Calculated properties

1. loss of a C atom from COH* to the Al-terminated Al<sub>3</sub>Ta(110) surface, leaving OH* + C*: r²SCAN+rVV10//rev-vdW-DF2 (remark: not checked against measurements) energy of reaction with all species adsorbed separately -1.39 eV
2. monoclinic HfO<sub>2</sub>, interstitial Ni atom, defects of charge +2 at 1×10²⁰ cm⁻³, no scattering by free electrons or holes, mean over crystal directions: r²SCAN + T-matrix and Boltzmann transport (remark: this method missed its lab check on dopants that give free carriers; the defect's scattering is probably a little low; the host's anharmonic force constants fit less well than usual) lattice thermal conductivity κ<sub>L</sub> at 200 K 17.0 W/mK, lattice thermal conductivity κ<sub>L</sub> at 400 K 8.55 W/mK, lattice thermal conductivity κ<sub>L</sub> at 600 K 5.92 W/mK
3. gaseous ZrF2(NH2), name: amidodifluorozirconium: ωB97M-V//ωB97X-D3(BJ) (remark: not checked against measurements) vertical ionization potential 7.21 eV, adiabatic ionization potential 7.04 eV, vertical electron affinity (VEA) 0.54 eV, adiabatic electron affinity (AEA) 0.61 eV, vertical photodetachment energy of the anion 0.61 eV
4. Ru self-diffusion in bulk hcp Ru: r²SCAN (remark: this method missed its lab check) Arrhenius activation energy for diffusion, including any point-defect formation term 5.27 eV
5. clean W(110) surface, reaction ethanedithiol → C2H5S2* + H* (ethanedithiol = 1,2-ethanedithiol), lateral cell area 1.13 nm², under 10 Pa of gas: transition-state theory on rev-vdW-DF2//r²SCAN+rVV10 (remark: this method missed its lab check on sticking probabilities; an upper limit; no saddle was found) log10 of the reactive sticking coefficient at 250 °C 0.0
6. gas-phase dissociative electron attachment e⁻ + SiMe(OMe)3 → Si(OMe)3⁻ + CH3: B2GP-PLYP-D3(BJ)//ωB97X-D3(BJ) (remark: not checked against measurements) thermodynamic threshold (T = 0 K) 2.76 eV
7. Ge-doped polar orthorhombic ZrO<sub>2</sub> (Pca2₁) with Ge on 6.25% of cation sites, coherently strained (111) film, +1% biaxial, disorder represented by one Zr<sub>30</sub>Ge<sub>2</sub>O<sub>64</sub> quasirandom cell, single ferroelectric domain, 1-axis long, 3-axis parallel to the fluorite-referenced polarization: LDA (remark: not checked against measurements) e33 -1.94 C/m2, e31 -1.88 C/m2, e32 -2.04 C/m2, e15 -0.31 C/m2, e24 0.96 C/m2
8. adsorbed Mo(CO)4 on Mo(111): rev-vdW-DF2 shortest bond between an Mo atom of the adsorbate and an Mo atom of the surface 2.73 Å, shortest C-Mo distance (adsorbate C, surface Mo) 2.04 Å, shortest O-Mo distance (adsorbate O, surface Mo) 2.17 Å, longest Mo–C bond in the adsorbed species 2.28 Å, longest C–O bond in the adsorbed species 1.31 Å
9. a free-standing (101) film of 8 cation layers cut from polar orthorhombic (Pca21) Hf0.5Zr0.5O2, polar axis c, Hf and Zr in alternate planes, with 1 × (F⁻ added on the positive face and H⁺ added on the negative face) per 37 Å² cell: r²SCAN+rVV10 (remark: not checked against measurements) bond length averaged over cation layer 7 counting inward from the face toward which the polarization points 2.134 Å, bond length averaged over cation layer 8 counting inward from the face toward which the polarization points 2.071 Å
10. first transition state in the aqueous cleavage of the Hf-O bond of Hf(OH)3-OHf(OH)3 (a cluster model of HfO2) by HO2⁻ (keeping its O-O bond), 3 further explicit waters, etchant at 1 mol/L, a path on which the metal first binds the new group; at this point: Hf-O forms: B3LYP-D4/C-PCM interatomic distance r(Hf-O) for the bond to the departing group 2.163 Å, absolute value of the imaginary frequency 63 1/cm, incipient Hf–O bond length 3.525 Å, ∠(forming bond, bond to LG) 72 degrees
11. otherwise chlorine-terminated Si(001) 2x1 surface, reaction SiH3CH3(g) → SiH2CH3* + H* (dissociative adsorption) at the two atoms of one dimer (bare Si and bare Si), surface supercell of 2.36 nm²: transition-state theory on r²SCAN+rVV10 (remark: this method missed its lab check on barriers) log10 of the rate constant in s⁻¹ from the adsorbed state at 800 °C 11.3, log10 of the rate constant in s⁻¹ from the adsorbed state at 1000 °C 11.5
12. Sc(C<sub>2</sub>H<sub>5</sub>)Cl<sub>2</sub>(ads) → Sc(C<sub>2</sub>H<sub>4</sub>)Cl<sub>2</sub>(ads) + H(ads) on Al<sub>3</sub>Sc(111) with mixed Al/Sc termination: harmonic transition-state theory on optB88-vdW//rev-vdW-DF2 (remark: the same calculation in rev-vdW-DF2 missed its lab check on barriers; the barrier may be too low, as DFT didn't follow the whole path) log10(k<sub>f</sub>/s⁻¹) at 200 °C 5.8, log10(k<sub>f</sub>/s⁻¹) at 300 °C 7.1, log10(k<sub>f</sub>/s⁻¹) at 400 °C 8.1, log10 k<sub>b</sub> (s⁻¹ per site, unit coverages) at 300 °C 8.4
13. wurtzite ZnO (P6<sub>3</sub>mc), Cu-on-Zn substitution: DD-RSH-CAM nearest-neighbor Cu-O distance (charge state +1) 1.87 Å, displacement of Cu from the lattice site in charge state +1 0.11 Å, nearest-neighbor Cu-O distance (charge state 0) 1.91 Å, displacement of Cu from the lattice site in charge state 0 0.05 Å
14. initially bare Cu(110), after adsorbing 2.8 O per nm², 0.72 nm² cell: r²SCAN+rVV10 (remark: a rebuilt layer, which a real surface needn't reach) average Bader charge, before surface modification, on surface Cu atoms that receive 1 added O 0.00 e, average Bader charge on surface Cu atoms with 1 added O, after surface modification 0.21 e, average initial length of the Cu–Cu back bonds left unbroken by the modification, for surface Cu atoms that bond to 1 added O 2.474 Å, mean d(Cu–Cu) of intact back bonds, post-modification, surface Cu with 1 added O 2.518 Å
15. a-InGaZnO<sub>4</sub> cooled at a rate of 3 × 10¹² K/s, O atom (bonded to 1 In, 1 Ga and 1 Zn; to 2 In, 1 Ga and 1 Zn without the defect; 1.60 Å from the defect) at interstitial H (charge -1; as a hydroxyl; nearest metals Ga at 2.3 Å, Zn at 2.5 Å, Zn at 2.6 Å, In at 3.0 Å and Zn at 3.1 Å): HSE06 on r²SCAN geometries (remark: such values missed their lab check; a learned potential made the glass; it may ionize in a larger cell; metals trap two of the electrons, and in HSE06 such forms are almost never as stable as charge +1; the sign means little, as η is near 1) nuclear quadrupole coupling constant C_Q of ¹⁷O -3.90 MHz
16. amorphous SiO<sub>2</sub> surface at a coverage of 4.1 OH per nm², C atom (in a molecule with no bond to the surface; bonded to 3 H and C) of intact adsorbed Si(nPr)(OMe)3, surface coverage 0.69 nm⁻²: PBEsol ΔSCF on r²SCAN+rVV10 geometries (remark: not checked against measurements; one small patch, and a learned potential made the glass; the surface is metastable, as it has a lower form) core-level C 1s binding-energy shift (relative to C bonded to 3 H and C in gaseous Si(nPr)(OMe)3) -1.04 eV
17. substitutional Cl at the S site in a freestanding 2H-WS<sub>2</sub> monolayer under a compressive biaxial strain of 2%: r²SCAN+rVV10 with spin–orbit coupling (remark: such values missed their lab check) trap level E<sub>t</sub> − E<sub>v</sub> (0/+1) 1.08 eV, trap depth E<sub>c</sub> − E<sub>t</sub> (0/+1) 0.68 eV, vacuum-aligned ε(+1/0) -4.57 eV, trap level E<sub>t</sub> − E<sub>v</sub> (-1/0) 1.79 eV, trap depth E<sub>c</sub> − E<sub>t</sub> (-1/0) -0.03 eV, vacuum-aligned ε(0/-1) -3.86 eV
18. atomic F adsorbed on hydroxylated MgO(111), with 13.1 bridging OH per nm², coverage 1.09 per nm², reacted: on 3 Mg, HO came loose from the slab, and in the surface 3 Mg-O bonds opened: rev-vdW-DF2//r²SCAN+rVV10 (remark: not checked against measurements; other products may be lower) adsorption energy with surface reaction, referenced to the gas-phase molecule (exothermic negative) -2.54 eV
19. amorphous phase of In-Ga-Zn-O with 2:2:1 cation stoichiometry, O atom (bonded to 1 In, 1 Ga and 1 Zn; 3.48 Å from the defect) at interstitial H (charge +1; as a hydroxyl; nearest metals Zn at 2.5 Å, Zn at 2.6 Å, Ga at 2.7 Å, In at 2.7 Å and In at 2.9 Å): LAK on r²SCAN geometries (remark: such values missed their lab check; a learned potential made the glass) nuclear quadrupole coupling constant C_Q of ¹⁷O 5.34 MHz
20. short-circuited Rh(111)/Hf<sub>0.5</sub>Zr<sub>0.5</sub>O<sub>2</sub>(111)/Rh(111) capacitor with the film in the ferroelectric Pca2_1 phase, single-domain ordered-alloy film of 6 cation layers, abrupt interfaces, fcc-Rh coherently strained to the film, cubic fluorite as the polarization reference: RPBE on r²SCAN+rVV10 geometries (remark: not checked against measurements) through-thickness electric field in the film (positive along P, negative against it) 0.6 MV/cm
21. a-Al<sub>2</sub>O<sub>3</sub> with a surface OH coverage of 7.2 per nm², reaction O-[C3H9Si]* + Ru(EtCp)2 → O-Ru(EtCp)* + [C3H9Si]EtCp (Ru(EtCp)2 = bis(ethylcyclopentadienyl)ruthenium) at a full inhibitor layer of (dimethylamino)trimethylsilane (bound by SiMe3(NMe2) + H* → SiC3H9* + C2H7N; 2.7 per nm²), supercell area of 1.11 nm²: optB88-vdW//r²SCAN+rVV10 (remark: not checked against measurements; a higher saddle may lie on the way; from a constrained structure, not a true saddle; one patch of a glass that a learned potential made; the slab has a lower form) transition-state energy relative to the separated reactants 3.15 eV, activation barrier from the adsorbed state 4.20 eV
22. gas-phase dissociative electron attachment e⁻ + CoCp2 → CoCp + Cp⁻: r²SCAN-D4//ωB97X-D3(BJ) (remark: not checked against measurements; a ground state's spin is unsure) thermodynamic threshold (T = 0 K) 2.29 eV
23. wurtzite GaN (P63mc), Er on Ga's site, neutral, averaged over directions: r²SCAN + T-matrix and Boltzmann transport (remark: this method missed its lab check) number density of defects degrading the 300 K lattice thermal conductivity by 10% 3e+18 per cm³, number density of defects degrading the 300 K lattice thermal conductivity by 50% 6e+19 per cm³
24. cyclo[C(CH<sub>2</sub>CH<sub>3</sub>)(SiCl<sub>3</sub>)CHCHCHCH]* to cyclo[C(CH<sub>2</sub>CH<sub>3</sub>)(SiCl<sub>2</sub>)CHCHCHCH]* + Cl* over Ru/Si-terminated CsCl-type RuSi(110): r²SCAN+rVV10//rev-vdW-DF2 (remark: not checked against measurements) energy of reaction with all species adsorbed separately -1.12 eV
25. C<sub>2</sub>H<sub>2</sub>(ads) → 2 CH(ads) on Ir(111): rev-vdW-DF2 (remark: this method missed its lab check) activation barrier relative to the adsorbed reactant 0.63 eV, apparent activation energy relative to the gas-phase reactant -2.43 eV
26. the aqueous half-reaction [MoF2(OH)2(H2O)2] + H⁺ + e⁻ ⇌ [MoF2(OH)(H2O)3]: r²SCAN-D4/SMD//B3LYP-D4 with 12 explicit outer waters (remark: the method's mean absolute error on like measurements is 0.30 V) standard potential E° vs. SHE -0.30 V
27. CF<sub>3</sub>⁻ + FCO channel of dissociative attachment to CF<sub>3</sub>COF in the gas phase, parent molecule: trifluoroacetyl fluoride: PBE0-D3(BJ)//ωB97X-D3(BJ) (remark: not checked against measurements) thermodynamic threshold (T = 0 K) 2.19 eV
28. unsupported (010) nanosheet comprising 2 cationic layers of antipolar Pbca-ZrO<sub>2</sub>, 10.1 x 5.3 x 5.1 Å reference cell for hkl, uncovered surfaces: r²SCAN+rVV10 (remark: not checked against measurements; the film left that phase as it relaxed, and what it became depends on the search; the k-mesh can miss a band edge) VBM depth below the mean vacuum level of the two faces 8.19 eV, electron affinity χ (two-surface average) 4.01 eV, computed E<sub>gap</sub> (counting any surface states) 4.2 eV
29. bond scission of adsorbed SiF<sub>2</sub>CH<sub>3</sub> that gives CH<sub>3</sub>* and SiF<sub>2</sub>* on the Si-terminated (110) surface of Mo<sub>3</sub>Si: RPBE//rev-vdW-DF2 (remark: not checked against measurements) energy of reaction with all species adsorbed separately 0.15 eV
30. gaseous HNCO, name: isocyanic acid: ωB97X-D3(BJ) r(C-O) 1.163 Å, r(C-N) 1.211 Å, r(N-H) 1.005 Å
31. CuAl<sub>2</sub> (I4/mcm), Ru diffusion by exchange with a vacancy, on the Al sublattice, in a pair with one Al vacancy: r²SCAN (remark: not checked against measurements; an upper bound; activation energies built on it missed their lab check) migration barrier in all three dimensions 1.19 eV, E<sub>saddle</sub>,max (solute hops) − E<sub>min</sub> (solute–vacancy pair) 1.10 eV
32. beta-Si<sub>3</sub>N<sub>4</sub>, P-O pair (P<sub>Si</sub>–O<sub>i</sub>), most favourable atomic arrangement for each defect charge: r²SCAN (remark: the pair may not be bound; not checked against measurements) trap level E<sub>t</sub> − E<sub>v</sub> (0/+1) 0.43 eV, pressure dependence of the (+1/0) level above E<sub>V</sub>, d(E<sub>T</sub> − E<sub>V</sub>)/dP -8 meV/GPa, pressure derivative of the (+1/0) level depth below the conduction-band minimum 22 meV/GPa